| compound | space group | system | theory | remark | mean electron effective mass [m_e] | measured |
|---|---|---|---|---|---|---|
| helium | No. 229 | - | HSE06+D3 | doubtful: two programs disagree under rVV10 | 1.29 | - |
| CdAs2 | I4122 | -0.8% biaxial strain in the (100) plane | GLLB-SC | - | 0.10 | unstrained CdAs2 (I4122): electron mass = 0.2 m_e |
| PbH$_{3}$Br | No. 36 | at 7.5 GPa | r2SCAN | - | 0.27 | - |
| MgScNO | Pbcm | at 4.5 GPa | HSE06 | - | 0.62 | - |
| cadmium pyroarsenate | No. 2 | - | r2SCAN-L | - | 0.30 | - |
| Pb$_{2}$SrCaSe$_{4}$ | No. 10 | - | PBEsol | - | 0.20 | - |
| Cs$_{2}$AuBi | No. 63 | - | r2SCAN | - | 0.23 | - |
| strontia | No. 194 | - | LDA | - | 0.69 | SrO (Fm-3m): electron mass = 0.77 m_e (polaron, Hall mobility) |